First-principles data

According to r2SCAN+rVV10, K₂BeSnS₄ in I4̄2m, no. 121 has a density of 3.07 g/cm³, an energy above competing phases of 40 meV/atom and a cohesive energy of 3.78 eV/atom.
According to r2SCAN, NaSb₃O₄I₂ in P1, no. 1 has a density of 5.07 g/cm³, an energy above competing phases of 38 meV/atom and a cohesive energy of 3.50 eV/atom.
According to r2SCAN+D4, β-zinc molybdate has a density of 5.78 g/cm³ and an energy above competing phases of -42 meV/atom. In experiments on ZnMoO4 (P-1), the density is 4.34 g/cm³.
At the r2SCAN level, KLiBaZnF₆ in F4̄3m, no. 216 shows a density of 4.63 g/cm³, an energy above competing phases of -1 meV/atom and a cohesive energy of 4.44 eV/atom.
At the r2SCAN level, Sr₂Zr(CN₂)₄ in Pmna, no. 53 shows a density of 2.86 g/cm³, an energy above competing phases of 20 meV/atom and a cohesive energy of 6.01 eV/atom.
According to r2SCAN, Cs₃NaTe₂ in Cmcm, no. 63 has a density of 3.71 g/cm³ and a cohesive energy of 2.47 eV/atom.
According to r2SCAN+rVV10, LiNbO3-type MgTiO3 in R3c has a density of 3.95 g/cm³, an energy above competing phases of 21 meV/atom and a cohesive energy of 6.33 eV/atom. When MgTiO3 (R-3) is measured, the density is 3.85 g/cm³.
According to PBE, KHf2N3 in I4/mmm has a density of 7.79 g/cm³, an energy above competing phases of -102 meV/atom and a cohesive energy of 6.26 eV/atom.